Task: estimate the r²SCAN result for VMo5N3 in P3m1.
Answer: density of electronic states g(E) within roughly 0.2 eV on either side of the Fermi level 0.598 states/eV per atom